Crystal & System & Functional & Remark & Result \\
\hline
reaction Ni(EtCp)2* → Ni(EtCp)* + (EtCp)* on Al/Ni-terminated NiAl(110) & - & rev-vdW-DF2 & the saddle is mainly another motion than the bond's breaking & transition-state Ni–C bond length for the bond being broken 2.02 Å; magnitude of the TS imaginary frequency with the slab atoms held fixed 32 cm^-1; transition-state net Bader charge of the adsorbate -0.55 e; zero-point energy contribution to the forward activation barrier -0.13 eV \\
reaction Ni(EtCp)* + H* → Ni* + EtCpH* on Ni/Si-terminated NiSi(111) & EtCpH: 1-ethylcyclopentadiene & rev-vdW-DF2 & the saddle is only one stage's, and another may be higher; DFT didn't follow the whole path & transition-state Ni–C bond length for the bond being broken 2.78 Å; C-H bond length in the transition state (forming bond) 1.11 Å; magnitude of the TS imaginary frequency with the slab atoms held fixed 137 cm^-1; transition-state net Bader charge of the adsorbate -0.37 e; zero-point energy contribution to the forward activation barrier 0.06 eV \\